{"compound": "P2 V1", "space_group": "C2/m", "method": "r2SCAN", "calculated E_gap [eV]": 0.00}
{"compound": "Bi2 I1 O4 Tl1", "space_group": "P4/mmm", "method": "an optimally tuned hybrid with spin-orbit coupling", "calculated E_gap [eV]": 2.33}
{"compound": "HfSiO4", "space_group": "I41/amd", "measured": "HfSiO4 (amorphous): band gap 6.0 eV", "method": "DD-r2SCANH with spin-orbit coupling", "calculated E_gap [eV]": 8.62}
{"compound": "K1 Se4 Sm1", "space_group": "P4/nbm", "method": "PBE", "remark": "4f levels left out", "calculated E_gap [eV]": 0.46}
{"compound": "Be1 F3 K1", "space_group": "P2₁2₁2₁", "method": "r2SCAN", "calculated E_gap [eV]": 8.03}
{"compound": "Ag3 O4 V1", "space_group": "C2/c", "method": "r2SCAN", "calculated E_gap [eV]": 1.16}
{"compound": "Na5Ag2Cl7", "space_group": "I4/mmm", "method": "r2SCAN+rVV10", "calculated E_gap [eV]": 2.35}
{"compound": "LiAlPo2", "space_group": "I-42d", "method": "HSEsol", "calculated E_gap [eV]": 2.04}
{"compound": "Ag2 Ca1 Lu2 S5", "space_group": "R3m", "method": "HSE06 with spin-orbit coupling", "calculated E_gap [eV]": 2.42}
{"compound": "H1 Lu1 O1", "space_group": "P4/nmm", "method": "vdW-DF-cx", "calculated E_gap [eV]": 1.79}
{"compound": "palmierite-type Sr₃V₂O₈", "measured": "optical gap 3.85 eV (rhombohedral, fundamental absorption boundary, optical absorption)", "method": "an optimally tuned hybrid with spin-orbit coupling", "calculated E_gap [eV]": 6.08}
{"compound": "Pt5Ga2", "space_group": "P4/mmm", "method": "PBE", "calculated E_gap [eV]": 0.00}
{"compound": "KSmO2", "space_group": "R-3m", "method": "HSE06", "remark": "4f levels left out", "calculated E_gap [eV]": 5.29}
{"compound": "Bi1 Ca1 K1", "space_group": "P4/nmm", "system": "start: HSE06", "method": "GW (G₀W₀@HSE06)", "calculated E_gap [eV]": 1.98}
{"compound": "K2 O4 U1", "space_group": "I4/mmm", "method": "r2SCAN+rVV10", "calculated E_gap [eV]": 2.24}
{"compound": "Li2 S4 Si1 Zn1", "space_group": "I-4", "measured": "Li2 S4 Si1 Zn1 (orthorhombic): band gap 3.9 eV", "method": "HSE06", "calculated E_gap [eV]": 4.47}